Computed values

RPBE run on ScAuSi (space group P-6m2), (0001) surface finished: barrier to splitting gaseous NH3 in RPBE = 0.03 eV, barrier to splitting adsorbed NH3 in RPBE = 1.01 eV, transition-state energy for splitting NH3 in RPBE = 0.03 eV, adsorption energy of whole NH3 in RPBE = -0.98 eV, energy of NH3's fragments side by side in RPBE = -1.72 eV
VASP (PBEsol) run on 4H-SiC grown at T = 1600 °C with anion share 1 and doped with Al to 10^20.2 cm^-3 finished: log10 of the holes per cm³ = 19.77, acceptor level = 0.160 eV, log10 of the compensating charge per cm³ = 16.05, supersaturation = 0.0584 eV